Crystal & Symmetry & Case & Method & Remark & Result & measured \\
\hline
ordered Ge$_{0.8}$Sn$_{0.2}$ & C2/m, No. 12 & - & DFT-LDA & - & density of states N(E) averaged over approximately E$_{F}$ ± 0.2 eV 0.020 states/eV per atom & - \\
WPt$_{3}$ & Pm$\bar{3}$m, No. 221 & - & DFT (PBEsol) & - & E$_{form}$ -0.05 eV per atom & - \\
YPd$_{6}$Sb & P4/mmm, No. 123 & - & DFT (PBEsol) & - & volume 16.2 Å³ per atom & - \\
hexagonal MoP & - & biaxial ε$_{∥}$ = -3%, (11$\bar{2}$0) plane & PET-OMat-S (machine-learned potential) & - & minimum optical phonon frequency ω$_{min}$ at the Γ point (imaginary modes negative) 400.8 cm⁻¹ & - \\
MgBi$_{2}$Te$_{4}$ & R$\bar{3}$m, No. 166 & - & r2SCAN+D3(BJ) & - & directionally averaged hole effective mass (harmonic mean) 0.349 m₀ & - \\
LiZrIrPb & F$\bar{4}$3m, No. 216 & - & r2SCAN meta-GGA & - & crystal density 11.78 g cm⁻³; average nearest-neighbour interatomic distance 2.835 angstrom; unit cell dimension a 6.546 angstrom; mean distance between the lead site and the 8 closest atoms 2.835 angstrom & - \\
CsKSe & P4$_{2}$/mmc, No. 131 & - & DFT (PBEsol) & - & volume 42.6 Å³ per atom & - \\
ordered Ge$_{0.75}$Si$_{0.25}$C & Pm, No. 6 & - & PET-OMAD-S (machine-learned potential) & - & minimum optical phonon frequency ω$_{min}$ at the Γ point (imaginary modes negative) 114.2 cm⁻¹ & - \\
InGaAl4N4P2 & Cm & - & DFT-LDA & - & density of states N(E) averaged over approximately E$_{F}$ ± 0.4 eV 0.076 states/eV per atom & - \\
Sr$_{2}$InTaO$_{6}$ & Fm$\bar{3}$m, No. 225 & - & DFT (PBEsol) & without LO-TO splitting & highest optical phonon frequency at Γ 865 cm⁻¹ & - \\
Ta5Fe & P4/mmm & +2.4% biaxial strain in the (100) plane, other dimensions held & HSEsol & - & theoretical band gap 0.00 eV & - \\
K$_{2}$Ca$_{2}$SbBi & P4mm, No. 99 & - & HSE06 hybrid DFT & - & theoretical band gap 1.75 eV & - \\
15R-SiC & R3m, No. 160 & -0.8% [11$\bar{2}$0] uniaxial strain & DFT (PBEsol) & without LO-TO splitting & highest optical phonon frequency at Γ 927 cm⁻¹ & unstrained SiC (15R, R3m): highest zone-centre phonon 965 cm⁻¹ (Raman) \\
ZrVBr$_{6}$ & P$\bar{3}$1m, No. 162 & external pressure of 4.5 GPa & DFT-LDA & - & maximum local spin moment 2.054 Bohr magnetons & - \\
KNa4CuO2Se & P4/mmm & - & MACE-MPA-0 (machine-learned potential) & - & c$_{44}$ 9.31 GPa; VRH Poisson's ratio 0.286; longitudinal sound speed in the polycrystalline material 4.528 km/s; shear sound speed (polycrystalline) 2.478 km/s; Debye temperature Θ$_{D}$ from the average sound velocity 294.0 K & - \\
CaHe$_{2}$TiF$_{6}$ & Fm$\bar{3}$m, No. 225 & - & r2SCAN0 & - & theoretical band gap 8.24 eV & - \\